Computed values

At the PET-MAD-S 1.6 (machine-learned potential) level, tetragonal Ag₂CuSn (No. 139) shows a lowest optical phonon at the zone centre (negative if imaginary) of 79.35 cm⁻¹.